Calculated properties

HSE06 predicts that Sc on the Mo site in TaMoSi2C4 (P3m1, trigonal) (1 out of 4) has a D(E) averaged from about 0.4 eV below to about 0.4 eV above EF of 0.239 states/eV per atom.
r2SCAN predicts that the zirconium telluride Zr5Te4 (I4/m, tetragonal) has a D(E) averaged from about 0.4 eV below to about 0.4 eV above EF of 0.633 states/eV per atom.
vdW-DF-cx gives Al on the Zn site (5-fold site) in Sr2PtZn3Ga4 intermetallic (C222, orthorhombic) (1 out of 9) a D(E) averaged from about 0.4 eV below to about 0.4 eV above EF of 0.423 states/eV per atom.
PBEsol gives Zn on the In site (next to 3 S and 3 Se) in In4Se3S2 (C2/m, monoclinic) (1 out of 12) a D(E) averaged from about 0.4 eV below to about 0.4 eV above EF of 0.217 states/eV per atom.
HSE06 predicts that a neutral N interstitial in zirconium aluminum arsenide Zr4AlAs (P4/mcc, tetragonal) (cell size N_atoms = 24) has a D(E) averaged from about 0.4 eV below to about 0.4 eV above EF of 0.489 states/eV per atom.
HSE06 gives La3Ni3Au3Sn5Sb (P2, monoclinic) (widely separated impurity pair) a D(E) averaged from about 0.4 eV below to about 0.4 eV above EF of 0.327 states/eV per atom.
PBEsol gives the magnesium platinum arsenide Mg2Pt5As2 (P4/mmm, tetragonal) a D(E) averaged from about 0.4 eV below to about 0.4 eV above EF of 0.340 states/eV per atom and a highest Γ-point phonon frequency of the simulation cell of 315.4 cm⁻¹.
WC gives Mg substituting for Zn (site 3 of 3) in Sc4AuZn3 (P4/mmm) (1 in 12) a D(E) averaged from about 0.4 eV below to about 0.4 eV above EF of 0.838 states/eV per atom.
LDA gives Sb substituting for Bi (next to 6 Hf) in Hf3ZrBi2P2 (P3m1) (25% Sb) a D(E) averaged from about 0.4 eV below to about 0.4 eV above EF of 0.325 states/eV per atom.
r2SCAN predicts that P on the Ge site (site 1 of 5) in ordered Sn0.5Si3Ge2.5C (P1, triclinic) (1 out of 10) has a D(E) averaged from about 0.4 eV below to about 0.4 eV above EF of 0.134 states/eV per atom.
WC predicts that the lanthanum yttrium antimonide La3YSb4 (Cmmm, orthorhombic) has a D(E) averaged from about 0.4 eV below to about 0.4 eV above EF of 0.190 states/eV per atom.
PBEsol predicts that a neutral Co-on-Ni antisite in TaCo2Ni (P4/mmm) (32-atom cell) has a D(E) averaged from about 0.4 eV below to about 0.4 eV above EF of 0.773 states/eV per atom, a spin polarisation near the Fermi level of -28.33 %, a M_tot per cell of 6.8 μB and a largest local spin magnetic moment μ_spin of 0.461 μB.
r2SCAN gives Sb on the Si site in barium iridium silicide BaIr4Si4 (I4/m, tetragonal) (1 out of 12) a D(E) averaged from about 0.4 eV below to about 0.4 eV above EF of 0.278 states/eV per atom.
rVV10 predicts that Co on the Ta site (site 2 of 2) in 6R-TaSe2 (1 out of 8) has a D(E) averaged from about 0.4 eV below to about 0.4 eV above EF of 0.426 states/eV per atom.
r2SCAN+D3(BJ) predicts that VPt2Se4Te2 (C2/m, monoclinic) has a D(E) averaged from about 0.4 eV below to about 0.4 eV above EF of 0.379 states/eV per atom, a spin polarisation near the Fermi level of 35.47 % and a largest local spin magnetic moment μ_spin of 1.776 μB.
r2SCAN+SOC predicts that Cd on the Pd site (7-fold site) in Sr3PtPd8 intermetallic (C2/m, monoclinic) (1 out of 24) has a D(E) averaged from about 0.4 eV below to about 0.4 eV above EF of 0.571 states/eV per atom.
PBEsol gives a neutral N vacancy in MgZr2N (R3m) (28-atom cell) a D(E) averaged from about 0.4 eV below to about 0.4 eV above EF of 0.714 states/eV per atom.
LDA gives a neutral Zr-on-Nb antisite in Zr3NbAl2C2 (P3m1) (32-atom cell) a D(E) averaged from about 0.4 eV below to about 0.4 eV above EF of 0.418 states/eV per atom.
PBEsol predicts that Y3RhZn2 intermetallic (P4/mmm, tetragonal) has a D(E) averaged from about 0.4 eV below to about 0.4 eV above EF of 0.710 states/eV per atom.
PBEsol predicts that Zr8C3N2 (C2/m) has a D(E) averaged from about 0.4 eV below to about 0.4 eV above EF of 0.403 states/eV per atom.
r2SCAN gives Sn on the In site in Pd3In intermetallic (Pm-3m, cubic) (1 out of 8) a D(E) averaged from about 0.4 eV below to about 0.4 eV above EF of 0.682 states/eV per atom.
OFR2 gives Al on the Sn site in NbMoSn4 intermetallic (I4/mcm, tetragonal) (with 12.5% aluminum) a D(E) averaged from about 0.4 eV below to about 0.4 eV above EF of 0.608 states/eV per atom.
r2SCAN+SOC gives Zr substituting for Sc (next to 6 Ga, 2 Mn and 6 Sc) in Sc6MnGa5 (Immm) (1 in 12) a D(E) averaged from about 0.4 eV below to about 0.4 eV above EF of 0.359 states/eV per atom.
HSE12s gives a neutral Pt antisite on the La site in Mg2LaPt2 intermetallic (P4/mmm, tetragonal) (cell size N_atoms = 30) a D(E) averaged from about 0.4 eV below to about 0.4 eV above EF of 0.381 states/eV per atom.